DFT (r2SCAN) gives interstitial Ca in c-Zr3N4 in I-43d a relaxation volume of one Ca interstitial of 189.2 Å3 and a ΔM_tot of the cell on adding one Ca atom of 0.00 Bohr magnetons.
r²SCAN+rVV10 predicts that La₂(CN₂)₃(100) surface in C2/m, No. 12 has a valence band maximum below the vacuum level of 5.24 eV.